Compound  Symmetry  Case  Theory  Cell volume per atom [A^3/atom]
BaPdAlSi2  No. 107  -  DFT-r2SCAN  20.8
L12 CrNi3  No. 221  -  rVV10  11.3
TaNb3SbN3  Cm  -  DFT-r2SCAN  14.5
Al3P2As  No. 21  at 3 GPa  GFN1-xTB (tight binding)  20.6
B2 RhAl  No. 221  -  DFT (LDA)  12.8
Ag4PbSiS6  No. 8  -  DFT-PBEsol  22.5
Hf2SiO  No. 194  +0.5% biaxial strain in the (0001) plane  DFT-r2SCAN  14.6
Cs2AgAuTiS4  No. 21  -  DFT-PBEsol  26.4
Mo2Nb3N5  No. 187  -  PET-OMat-S (machine-learned potential)  10.7
CoCuAl2  No. 67  -  DFT-PBEsol  12.1
CdGePSb  I212121  -  DFT-PBEsol  26.2
Sc2Zr2Cd  No. 139  -  DFT-r2SCAN  22.9